compound  symmetry  case  functional  remark  result
WTiNb2O8  Pm, No. 6  -  DFT (LDA)  doubtful: it includes the strain energy of another functional's geometry  heat of formation -2.86 eV/atom
Ta2Nb4C3  C2/m, No. 12  (1 1 0)-oriented surface, 5.9 Å thick film  DFT (LDA)  -  specific surface energy 3.38 J/m2